DFT results

Compound; Space group; Functional; Result
Ag3SeF; R3; r²SCAN; "energy above hull 42 meV/atom; cohesive energy 2.93 eV/atom; density 6.93 g/cm³"
PdBaNaH3; P63/mmc; HSE06; "calculated least direct gap 2.76 eV; calculated band gap with spin-orbit coupling 2.34 eV"
SnScF5; C2/c; r²SCAN; "hole mass (at 20° from the normal to the ab plane) 1.4 m_e; hole mass (at 20° from a) 2.5 m_e; hole mass (along b) 3.8 m_e"
Ba3Sr3AuIn2; P-62m; r²SCAN; calculated band gap 0.00 eV
Ga7AuLa2; P-4m2; r²SCAN; calculated band gap with spin-orbit coupling 0.00 eV
RhRuScSb; F-43m; r²SCAN; "states at the Fermi level per eV per atom of its element (Sc 3d) 0.22; states at the Fermi level per eV per atom of its element (Ru 4d) 0.54; states at the Fermi level per eV per atom of its element (Rh 4d) 0.37; states at the Fermi level per eV per atom of its element (Sb 5s) 0.034; states at the Fermi level per eV per atom of its element (Sb 5p) 0.27"
LaTi2Rh2; I4/mmm; r²SCAN; "permittivity at 633 nm (ε1) 2.8; permittivity at 633 nm (ε2) 22"
Co6Fe5Mn; Immm; r²SCAN; net magnetic moment 2.39 μB/atom